Simulation summary

Calculations on PdCo$_{3}$Ni$_{4}$Ge$_{4}$ (space group P3m1, trigonal) with DFT (PBEsol) yield an energy of formation of -0.24 eV/atom. With MACE-MPA-0 (machine-learned potential), we obtain for In2B3N5 (space group I-4m2) (remark: doubtful: the cell is unstable against strain in DFT) an elastic constant C44 of 2.73 GPa and a Poisson's ratio (Hill average) of 0.418. Calculations on Mg$_{4}$HgTe$_{5}$ (space group R$\bar{3}$m, rhombohedral) with revTPSS yield a reflectance at 589 nm of 37.41 %, a refractive index at 589 nm of 3.864, an extinction coefficient at 589 nm of 1.018, a refractive index at 193 nm of 1.297 and an extinction coefficient at 193 nm of 2.510. With DFT (PBEsol), we obtain for brookite TiO2 (space group Pbca) (+0.75% biaxial strain in the (001) plane) a calculated smallest direct gap of 2.300 eV. As measured, unstrained TiO2 (brookite, Pbca) has a band gap of 3.2 eV (direct). With DFT (PBEsol), we obtain for Sr$_{2}$OsBiO$_{6}$ (space group R$\bar{3}$, rhombohedral) (lattice fixed to that of Ba$_{2}$OsBiO$_{6}$) a shear modulus (Hill average) of 41.72 GPa, a Young's modulus (Hill average) of 110.2 GPa, an elastic constant C11 of 178.2 GPa, an elastic constant C12 of 84.77 GPa, an elastic constant C13 of 62.71 GPa and an elastic constant C33 of 151.2 GPa. Calculations on CoPt$_{2}$Cu$_{3}$ (space group Pmmm, orthorhombic) with DFT (PBEsol) yield a lattice constant a of 2.676 Å, a lattice constant b of 3.562 Å, a lattice constant c of 7.910 Å, a density of 14.09 g/cm³, a mean distance to the nearest neighbour of 2.554 Å and a shortest distance from Cu to its first shell of neighbours of 2.485 Å. Calculations on Ag$_{5}$Al$_{4}$ (space group Immm, orthorhombic) (under biaxial strain of +2.4% in the (010) plane) with EAM (force field) yield an energy relative to the unstrained cell of 7.877 meV/atom and a mean in-plane stress, positive in tension of 2.900 GPa. Calculations on PdPtB (space group P2/m) (+2.25% biaxial strain in the (001) plane) with PET-OMat-S (machine-learned potential) yield an energy relative to the unstrained cell of 5.878 meV/atom and a mean in-plane stress, positive in tension of 2.967 GPa. Calculations on CaF2-type NiSi$_{2}$ with DFT (r2SCAN) yield a lattice constant a of 5.383 Å, a density of 4.891 g/cm³, a mean distance to the nearest neighbour of 2.331 Å, a shortest distance from Ni to its first shell of neighbours of 2.331 Å and a longest distance from Ni to its first shell of neighbours of 2.331 Å. Experiment gives it a = 5.41 Å (C1 (CaF2 type)) and a density of 4.859 g/cm³ (C1, X-ray). With WC, we obtain for Nb$_{8}$Tl (space group I4/mmm, tetragonal) a density of states within about 0.2 eV of the Fermi level of 1.069 states/eV per atom. With DFT (r2SCAN), we obtain for BaCuGa$_{3}$ (space group I4mm, tetragonal) a density of states within about 0.2 eV of the Fermi level of 0.389 states/eV per atom. With vdW-DF3-opt1, we obtain for CI2Se4 (space group Pna21) a hole mass (harmonic mean over directions) of 1.737 m_e. With PBEsol+DMFT, we obtain for MgNiGaO$_{4}$ (space group Imma, orthorhombic) (under biaxial strain of -0.5% in the (100) plane) a largest lasting moment of a d shell in the paramagnet of 0.950 μB, a largest instantaneous moment of a d shell of 1.361 μB and a mass enhancement of the quasiparticles of 3.945. Calculations on BaMg3Ge8O20 (space group Pm) with rigid-ion Morse (force field) yield a lowest optical phonon at the zone centre (negative if imaginary) of -70.65 cm⁻¹. Calculations on Ta2Sn3Te10 (space group P-3m1) (+3% biaxial strain in the (0001) plane) with r2SCAN+D3(BJ) yield a density of states within about 0.4 eV of the Fermi level of 0.505 states/eV per atom, an energy relative to the unstrained cell of 15.20 meV/atom and a mean in-plane stress, positive in tension of 2.568 GPa. Calculations on LiSr$_{2}$AuO$_{4}$ (space group P4/mmm, tetragonal) with vdW-DF2 yield a bulk modulus of 84 GPa. Calculations on Pt2AgIn4 (space group R-3m) (on the lattice of Ni2AgIn4) with DFT (r2SCAN) yield a calculated band gap of 0.00 eV. Calculations on triclinic BiNbO$_{4}$ with DFT (r2SCAN) yield a mean electron mass of 1.06 m_e. With DFT (PBEsol), we obtain for Ba$_{3}$CaTi$_{4}$O$_{10}$ (space group I4/mmm, tetragonal) a volume of 13.7 Å³/atom. Calculations on Cr3Sn (space group Pm-3n) with DFT (r2SCAN) yield an energy of formation of 0.49 eV/atom. Calculations on Ba$_{2}$Pt$_{4}$GeSb$_{3}$ (space group P$\bar{4}$m2, tetragonal) (under biaxial strain of +2.4% in the (110) plane) with DFT (r2SCAN) (remark: doubtful) yield a density of states within about 0.2 eV of the Fermi level of 0.551 states/eV per atom. Calculations on Hf$_{2}$Ti$_{2}$SSe$_{7}$ (space group P3m1, trigonal) with DFT (LDA) yield a density of states within about 0.4 eV of the Fermi level of 0.299 states/eV per atom. Calculations on Sb$_{2}$Te$_{3}$ (space group R$\bar{3}$m, rhombohedral) with OFR2 yield a calculated band gap of 0.00 eV. Experimentally, Sb2Te3 (rhombohedral, R-3m) has a band gap of 0.3 eV. Calculations on Hf$_{2}$Nb$_{2}$Ge$_{3}$ (space group R$\bar{3}$m, rhombohedral) with PBEsol+DMFT yield a largest lasting moment of a d shell in the paramagnet of 0.055 μB, a largest instantaneous moment of a d shell of 1.700 μB and a mass enhancement of the quasiparticles of 1.067. With ωB97X, we obtain for HBr$_{3}$ (space group P2$_{1}$/m, monoclinic) a calculated smallest direct gap of 7.015 eV and a median energy of the optical transitions of 14.25 eV. With DFT (r2SCAN), we obtain for Ge$_{10}$Sn$_{3}$SiC$_{2}$ (space group Cm, monoclinic) (uniaxial [010] strain of +3.6%) a density of states within about 0.4 eV of the Fermi level of 0.155 states/eV per atom, an energy relative to the unstrained cell of 9.316 meV/atom and a uniaxial stress, positive in tension of 3.822 GPa. With DFT (PBEsol), we obtain for HgS (space group P4$_{2}$/mnm, tetragonal) an energy relative to the R3m structure of 27.20 meV/atom. With DFT (PBEsol), we obtain for Zr$_{3}$S (space group P6$_{3}$22, hexagonal) a bulk modulus of 120 GPa. Calculations on trirutile MgBi$_{2}$O$_{6}$ (uniaxial [110] strain of +1.5%) with DFT (r2SCAN) yield an energy relative to the unstrained cell of 2.001 meV/atom and a uniaxial stress, positive in tension of 3.684 GPa. Calculations on CsGaCl$_{3}$ (space group Fm$\bar{3}$m, cubic) with DFT (r2SCAN) yield a mean electron mass of 0.36 m_e. Calculations on CaP$_{2}$GeO$_{6}$ (space group R$\bar{3}$, rhombohedral) with DFT (LDA) (remark: doubtful: it includes the strain energy of another functional's geometry) yield an energy of formation of -2.03 eV/atom. With vdW-DF-C09, we obtain for Zn$_{2}$Al$_{2}$N$_{2}$SO (space group Pm, monoclinic) a mean electron mass of 0.24 m_e.